DFT results

wurtzite GaN (P63mc), Ca on Ga's site next to P on N's site, net spin 0 μB at charge +1 and 1 μB at charge 0, in a metastable form at charge 0; HSE06 hybrid DFT (remark: a lower electronic state was found; one vibration describes it poorly; such values missed their lab check); HR factor, q = +1, starting at the q = 0 geometry: 34; effective vibrational energy ħΩ of the charge +1 state along the +1/0 configuration coordinate: 47 meV; HR factor, q = 0, starting at the q = +1 geometry: 66; effective vibrational energy ħΩ of the charge 0 state along the +1/0 configuration coordinate: 31 meV
amorphous oxide with a metal composition of In:Ga:Zn = 1:4:1, O atom (bonded to 2 In and 2 Ga; 3.77 Å from the defect) at interstitial H (charge +1; as a hydroxyl; nearest metals Zn at 2.4 Å, Ga at 2.6 Å, In at 2.7 Å, Ga at 2.9 Å and Ga at 3.3 Å); r2SCAN meta-GGA (remark: not checked against measurements; a learned potential made the glass; without the cell's charged background, about 0.2 eV higher per unit of positive charge; with the core hole its sign may differ); initial-state O 1s core-level binding energy shift relative to the O average in the defect-free film: -0.14 eV; initial-state chemical shift of the O 1s XPS binding energy from the same atom's defect-free value: 0.01 eV
reaction 3 Al(CH3CH(CH2)CH3)3(g) + 2 NiCp(NO)(g) → Ni2Al3(s) + 2 CpH(g) + 9 CH3C(CH2)CH3(g) + 7/2 H2(g) + 2 NO(g); r2SCAN+rVV10//rev-vdW-DF2 (remark: this method missed its lab check, putting depositions too far uphill); reaction energy (electronic): 5.52 eV; reaction free energy at 200 °C with each gas at 1 bar: -3.92 eV; reaction free energy at 300 °C with each gas at 1 bar: -5.62 eV; reaction free energy at 400 °C with each gas at 1 bar: -7.33 eV
InF<sub>3</sub>(01-12) facet, reaction In* + 3 F* + 3 CF3COOH(g) → In vacancy + In(CF3COO)3(g) + 3 HF(g) at a top In atom (originally bonded to 6 F), periodic surface cell, 1.17 nm² in area; rev-vdW-DF2//r2SCAN+rVV10 (remark: r2SCAN+rVV10 missed its lab check on which materials etch); overall reaction energy, normalised to the number of atoms removed: 3.14 eV